compound, space group, case, functional, remark, result
tungsten substituted for aluminum at the coincidence interface of NiAl(110) and oxygen-terminated alpha-quartz SiO₂(0001), -, "substituting for Al 1.0 Å from the interface plane, one solute atom per 1.74 nm², matched at 15:8 surface cells, rotated by 30°, SiO2 strained by 2.9% and 0.8%", r²SCAN, "not checked against measurements; an idealized interface, with no sites tried inside the SiO2; the partner has distorted", ΔE_seg from a substitutional site in bulk NiAl (negative = attractive) -0.30 eV
wurtzite BeO, P63mc, "B on Be's site, net spin 1 μB at charge -2 and 0 μB at charge -3, in a metastable form at charge -2", DD-r²SCAN, one charge is never the lowest (negative U); such values missed their lab check, "Franck–Condon energy EFC in final charge state -2, from the ground-state geometry of initial charge state -3 2.60 eV; Franck–Condon energy EFC in final charge state -3, from the ground-state geometry of initial charge state -2 2.59 eV"